First-principles data

The (010) surface of MgCdS2 in Pmc21 (7.0 Å film) was studied in HISS, where its E_vac − E_VBM equals 7.41 eV. A (010) slab of ordered Mg0.2Zn0.8O in Immm (6.4 Å thick) was studied in DFT-r2SCAN, where its E_vac − E_VBM equals 5.12 eV. A two-dimensional crystal of CdCl2-type MgCl2 (1 monolayer) was studied in rSCAN, where its E_vac − E_VBM equals 8.71 eV. Within DFT (LDA), a two-dimensional crystal of Sn2HfS6 in P-31m (2-layer slab) is found to have an E_vac − E_VBM of 6.91 eV. Within vdW-DF-cx, a sheet of Bi2O2ClBr in P4mm (1 layer) (remark: doubtful) is found to have an E_vac − E_VBM of 7.41 eV. Within DFT-HSE06, a (10-10) slab of ZrAl2PbO6 in P-3m1 (9.0 Å thick) is found to have an E_vac − E_VBM of 5.67 eV. Within r2SCAN-L, a (001) slab of AgScSe2 in P212121 (19.6 Å thick) is found to have an E_vac − E_VBM of 5.82 eV. A (010)-oriented film of MnAg3F7 (slab thickness of about 11 Å, surface indexed in the ordered cell) was studied in DFT-PBEsol, where its E_vac − E_VBM equals 6.06 eV. The (010) surface of ScAsTe in Pnma (7.8 Å film) was studied in WC, where its E_vac − E_VBM equals 4.62 eV. A (100) slab of ordered AlP0.4As0.6 in C2 (4.4 Å thick) was studied in DFT-PBEsol, where its E_vac − E_VBM equals 4.80 eV. A (100) slab of Bi2Te2Se in P21/m (12.3 Å thick) was studied in optB86b-vdW, where its E_vac − E_VBM equals 5.14 eV. Within HISS+SOC, a (11-20)-oriented film of CdBaOS (slab thickness of about 8 Å, indexed in the ordered cell, Ba atoms nearest the surface replaced with Ca) is found to have an E_vac − E_VBM of 6.47 eV. Within SG4, a two-dimensional crystal of TaNaBr6 in C2/m (2-layer slab) is found to have an E_vac − E_VBM of 6.79 eV. Within DFT-r2SCAN, a two-dimensional crystal of TiZr2S3Se3 is found to have an E_vac − E_VBM of 6.04 eV. A two-dimensional crystal of Ge2PtS2Te2 in C2/m (3-layer slab) was studied in BEEF-vdW, where its E_vac − E_VBM equals 5.84 eV. A (110) slab of ordered Cd0.5Zn0.5O in Cmc21 (9.1 Å thick) was studied in r2SCAN+D3(BJ) (remark: doubtful: the cells may differ in a second way, such as a distortion that only some of them made, so their differences needn't come from the stated change), where its E_vac − E_VBM equals 5.81 eV.